optB88-vdW//rev-vdW-DF2 predicts that the reaction cyclo[CH2CH2CH2CHCH]* → cyclo[CH2CH2CHCHCH]* + H* on Rh(100) (remark: not checked against measurements) has a ΔE$_{r}$ (each adsorbed species calculated separately) of -0.36 eV.